First-principles data

rhombohedral Ba$_2$LaTaO$_6$ (R$\bar{3}$), ε$_{biax}$ = -1.5% in the (11$\bar{2}$0) plane by PBEsol (remark: doubtful: the cells may differ in a second way, such as a distortion that only some of them made, so their differences needn't come from the stated change) → calculated E$_g$^dir 3.703 eV
rhombohedral Fr$_4$HgP$_2$ (R$\bar{3}$m) by DD-RSH-CAM → calculated E$_g$^dir 1.645 eV
Y3GaAl3P7 (R3m) by GW (G₀W₀@PBEsol) → calculated E$_g$^dir 1.931 eV
monoclinic ordered Rb$_{1.5}$K$_{0.5}$MgPb (Pm) by HSE06 (remark: doubtful: the gap is so narrow that the bands may be crossed or inverted) → calculated E$_g$^dir 0.390 eV
triclinic ordered Cs$_{0.4}$Na$_{0.2}$Li$_{0.4}$Br (P1), uniaxial [100] strain of -3% by GW (G₀W₀@r²SCAN) → calculated E$_g$^dir 6.853 eV
Cs2InBiI6 (R3, no. 146), [1-100], [0001] shear strain component = +0.75% by r2SCAN → calculated E$_g$^dir 0.560 eV
triclinic ordered BaAu$_2$SnSe$_{0.5}$S$_{2.5}$Te (P1), at the lattice parameters of Ba$_2$Ag$_4$Sn$_2$SeS$_5$Te$_2$ by M06-SX → calculated E$_g$^dir 1.013 eV
triclinic CH$_3$N$_3$O$_2$S (P$\bar{1}$), uniaxial [001] strain of +2% by DD-r²SCANH → calculated E$_g$^dir 8.357 eV